DFT results

S vacancy near the a-HfO2/monolayer-WS2 interface, 1.5 Å deep in single-layer WS2 (interface 1), W-coordinated site, CN = 3 by HSE06+D3(BJ) (remark: one site in one model; this method missed its lab check) → (0/-1) charge transition level above the VBM of monolayer WS2 1.53 eV, transition level below conduction band of monolayer WS2 (0/-1) 0.54 eV, (0/-1) charge transition level above the VBM of amorphous HfO2 2.78 eV, (0/-1) charge transition level below the CBM of amorphous HfO2 2.77 eV